Calculated properties

Calculations on SrPdF6 in Fm-3m, no. 225 (+3% biaxial strain in the (001) plane) with HSEsol yield a cell volume per atom of 20.4 Å3/atom.
With LDA, we obtain for Al2InP3 in P6322, no. 182 (-3.6% biaxial strain in the (10-10) plane) (remark: doubtful) a minimum optical phonon frequency ω_min at the Γ point (imaginary modes negative) of -25.38 cm^-1.
Calculations on La2InGa3Al4 in Amm2, no. 38 with MACE-MPA-0 (machine-learned potential) yield a minimum optical phonon frequency ω_min at the Γ point (imaginary modes negative) of 57.47 cm^-1.
Calculations on TiZr3Mo2C3 in P3m1 with MACE-MPA-0 (machine-learned potential) yield a cell volume per atom of 14.4 Å3/atom.
With LDA, we obtain for AuNi5 in Cmmm, no. 65 a net magnetization of 0.45 μB per atom.
With PBEsol, we obtain for mercury telluride in P42/mnm, no. 136 (+1.5% biaxial strain in the (001) plane, other dimensions held) a strain energy per atom of 3.901 meV/atom and an average in-plane stress (σxx + σyy)/2 (tensile > 0) of 1.105 GPa.
With DD-RSH-CAM+SOC, we obtain for ordered MgSe0.25Te0.75 in I-42m, no. 121 a calculated smallest direct gap of 3.430 eV.
With LDA, we obtain for KNaO6At2 in R3, no. 146 (remark: doubtful: it includes the strain energy of another functional's geometry) a formation energy from the elements of -1.31 eV per atom.
With r²SCAN, we obtain for YBiOS2 in Ima2, no. 46 a formation energy from the elements of -1.81 eV per atom.
With r²SCAN, we obtain for Li2SnGeSeS3 in Cm, no. 8 (remark: doubtful) an electron effective mass m* of 0.45 m_e.
Calculations on Sc2In2AlN5 in R3m, no. 160 (at 2 GPa) with r²SCAN+D3(BJ)-ATM yield a mean high-frequency relative permittivity of 7.591, a n_avg (long-wavelength limit, mean over directions) of 2.755 and a linear birefringence (e-ray index minus o-ray index) of -0.029.
With r²SCAN, we obtain for Mo4InC2As in P-6m2, no. 187 a cell volume per atom of 14.1 Å3/atom.